DFT (r2SCAN) gives interstitial H near the interface of HfO2 on In-terminated InAs(001) (1.8 Å into the InAs from interface 1, the upper cation-terminated (001) face of InAs against HfO2, bonded to 1 O at charge +1, bonded to 1 In at charge -1) (remark: one site in one model; one charge is only metastable; the same calculation in HSE06 missed its lab check) a transition level above valence band of InAs (0/-1) of -0.05 eV.
HISS gives an As vacancy near the interface of Al2O3 on In-terminated InAs(001) (8.2 Å into the InAs from interface 2, the lower cation-terminated (001) face of InAs against Al2O3, at a site bonded to 4 In) (remark: one site in one model; one charge is only metastable; includes a wider rearrangement of the stack; a charge may be bound only by the small cell; the same calculation in HSE06 missed its lab check) a transition level above valence band of InAs (-2/-3) of 1.43 eV.